Computed values

When an O atom (in CO; bonded to C; one of 2 alike) of reacted W(CO)6 (split into C4O4W (on Rh) and 2 × CO (on Rh)) on Rh(111) (clean surface) (coverage 1.01 per nm²) is calculated with r²SCAN+rVV10 (remark: other products may be lower), the oxygen–carbon bond length is 1.18 Å and the height relative to the topmost heavy atom of the surface before adsorption is 2.6 Å.

We ran ωB97M(2)//PBE0-D3(BJ) on the gas-phase reaction CH2CHNCH2 → CH2CNCH2 + H (remark: not checked against measurements) and found that its reaction enthalpy at 298 K is 407.7 kJ/mol.

When an O atom (bonded to 2 Ga and 1 Zn; 2.75 Å from the defect) at an O vacancy holding two H (charge +2; as one H on metal and a hydroxyl; the missing O was bonded to 3 Ga; nearest metals Ga at 1.6 Å, Ga at 2.0 Å, Ga at 2.3 Å, Zn at 3.1 Å and Ga at 3.2 Å) in amorphous Ga-Zn oxide (Ga:Zn = 2:1) is calculated with LAK on r²SCAN geometries (remark: such values missed their lab check; a learned potential made the glass), the oxygen-17 quadrupolar coupling C_Q is 4.04 MHz.

When an O interstitial defect (O_i) in c-boron monoarsenide is calculated with r2SCAN, the Bader charge on O for defect charge state q = 0 is -1.46 e.

We ran r²SCAN+rVV10//rev-vdW-DF2 on the reaction CH3N(C)CH2* + O* → CH3N(C)CH* + OH* on Ru(0001) (remark: not checked against measurements) and found that its ΔE_rxn (species adsorbed separately) is 0.69 eV.

We ran PBEsol on r²SCAN geometries on Pd substituting for Ti in amorphous TiN (mean over sites) (remark: not checked against measurements; a learned potential made the glass; sites were chosen for an easy hop of the host's atom) and found that its binding energy to a neighboring Ti vacancy (positive = attractive) is -0.34 eV.

We ran PBEsol ΔSCF on r²SCAN+rVV10 geometries on a surface Zr atom (bonded to 7 O, and to O of the adsorbate; 1.9 Å below the adsorbate-free surface's top heavy atom) beside reacted H2O2 (split into HO2 (on Zr) and H (on O)) on hydroxylated monoclinic ZrO2(-111), with 4.5 bridging OH per nm² (coverage 0.75 per nm²) (remark: its lab check passed, but had no case like this; other products may be lower; less sure for a transition metal in a compound) and found that its ΔEB(Zr 3d5/2) relative to the substrate line is 0.22 eV.

When the gas-phase reaction Nb(NMe2)5 + H2 → NbH(NMe2)4 + HNMe2 is calculated with ωB97M(2)//PBE0-D3(BJ) (remark: not checked against measurements), the reaction enthalpy at 298 K is 57.8 kJ/mol.